DD-r2SCANH with spin-orbit coupling predicts that CsKLa2O4 in Pm has an excess of the least direct gap over the band gap by DD-r2SCANH of 0.08 eV. HSE06 gives Bi<sub>2</sub>CdGeO<sub>6</sub> in Cc, monoclinic a magnetic moment of 0.00 μB per atom. HSE06 predicts that hexagonal barium titanate has a theoretical least direct gap of 3.32 eV. Measurements on BaTiO3 (tetragonal, P4mm) find a smallest direct gap of 3.05 eV (single crystal, 298 K, from k^2 extrapolation, optical absorption edge). r2SCAN gives Re<sub>2</sub>B<sub>3</sub> in R-3m, rhombohedral a formation energy of -0.28 eV per atom. r2SCAN+rVV10 predicts that Na<sub>3</sub>AuO in Pm-3m, cubic has a highest vibration at Γ, without the longitudinal shift of 391 cm⁻¹, a frequency of the strongest infrared line of 391 cm⁻¹, a share of the strongest infrared line in the strength of all of 52 %, a strength of the strongest infrared line of 859 km/mol per formula unit and a strength per volume of all the infrared lines of 17.87 km/mol per Å³. r2SCAN predicts that Pd<sub>3</sub>Be in I-42m, tetragonal has a density of 10.41 g/cm³, an energy above competing phases of 16 meV/atom, a cohesive energy of 4.39 eV/atom and a states at Fermi level of 0.34 per eV per atom. r2SCAN+rVV10, from the optical spectrum predicts that NiAs-type scandium monotelluride in P6<sub>3</sub>/mmc, hexagonal has a plasma energy of the free electrons of 3.19 eV. r2SCAN+rVV10 gives Cd<sub>5</sub>In<sub>2</sub>Te<sub>8</sub> in I-4m2, tetragonal a theoretical band gap of 1.14 eV. a learned potential, on a structure that the potential relaxed and DFT didn't gives CaY2Mg5B2 in P3m1 a volume by a learned potential, on a structure that it relaxed and DFT didn't of 22.24 Å³ per atom, a formation energy by a learned potential, on a structure that it relaxed and DFT didn't of -0.133 eV per atom and an energy above rivals by a learned potential, on a structure that it relaxed and DFT didn't of 133 meV per atom. r2SCAN gives Nb2SnC MAX phase in P63/mmc a magnetic moment of 0.00 μB per atom. r2SCAN+rVV10 predicts that Li<sub>2</sub>BaAg<sub>2</sub>Bi<sub>2</sub> in R-3m, rhombohedral has a formation energy of -0.57 eV per atom. r2SCAN+rVV10 gives SrAu2(SO4)4 in C2/c (remark: without LO-TO splitting) a highest zone-center phonon of 1374 cm⁻¹. r2SCAN gives Y<sub>2</sub>MgRh in Fm-3m, cubic a magnetic moment of 0.00 μB per atom. r2SCAN predicts that Li3Si in P63/mmc has a magnetic moment of 0.00 μB per atom. r2SCAN gives KAu<sub>2</sub> in P6/mmm, hexagonal a magnetic moment of 0.00 μB per atom. PBE gives Ba<sub>2</sub>IrC<sub>2</sub> in P-3m1, trigonal a theoretical band gap of 0.00 eV. r2SCAN gives Ca8Si19O40F12 in P1 an electronic permittivity of 2.29, a lowest optical vibration at Γ of 23 cm⁻¹ and a highest vibration at Γ, with the longitudinal shift of 1236 cm⁻¹. r2SCAN+rVV10 predicts that Tl<sub>5</sub>In(PO<sub>4</sub>)<sub>2</sub> in P1, triclinic has a formation energy of -1.70 eV per atom. r2SCAN+rVV10 predicts that KScSeS in R3m, rhombohedral has a theoretical band gap of 1.79 eV. HSE06 predicts that KLiPo in P4/nmm, tetragonal has a theoretical band gap of 2.32 eV. PBEsol predicts that Li<sub>2</sub>ZnGa in F-43m, cubic (wavelength: 555, thickness: 10) has a contrast of the reflectance between polarisations at 555 nm of 0 points. r2SCAN gives RhSbTe in Pca21 an electronic permittivity of 22.77, a lowest optical vibration at Γ of 92 cm⁻¹ and a highest vibration at Γ, with the longitudinal shift of 238 cm⁻¹. HSE06 gives matlockite-type barium hydride bromide a theoretical band gap of 4.10 eV. r2SCAN+rVV10 predicts that Cs₂F₆NaRh in R3̄m has a volume of 16.8 Å³ per atom. HSE06 predicts that Rb2PtSe2 in Immm has a theoretical least direct gap of 2.68 eV. r2SCAN gives Ca<sub>3</sub>Bi<sub>2</sub>Ti<sub>3</sub>O<sub>12</sub> in Ia-3d, cubic a formation energy of -2.83 eV per atom. Boltzmann equation in r2SCAN gives CsB3O5 in P41 (temperature: 300) a mean width of the phonons, as a share of their frequency, at 300 K by the Boltzmann equation in r2SCAN of 22.8 %. PBEsol predicts that calcium metatantalate in Pmc2<sub>1</sub>, orthorhombic has a formation energy of -3.06 eV per atom. HSE06 gives YGeSbO<sub>6</sub> in Cm, monoclinic a theoretical band gap of 4.71 eV. the Bethe-Salpeter equation (on r2SCAN's bands) gives BeGaBO<sub>4</sub> in I-4, tetragonal a binding energy of the lowest singlet exciton by the Bethe-Salpeter equation of 0.706 eV, a height of the first bright exciton above the lowest singlet of 0.000 meV, a total oscillator strength of the first bright exciton of 2.69 per nm³, a best-polarised oscillator strength of the first bright exciton of 4.0 per nm³ and a height of the lowest singlet exciton above the lowest triplet of 224.4 meV. DD-r2SCANH with spin-orbit coupling gives strontium magnesium fluoride in Cmc2<sub>1</sub>, orthorhombic a theoretical band gap of 12.77 eV. r2SCAN predicts that KLi<sub>3</sub>Bi<sub>2</sub> in P6<sub>3</sub>/mmc, hexagonal has a theoretical band gap of 0.00 eV.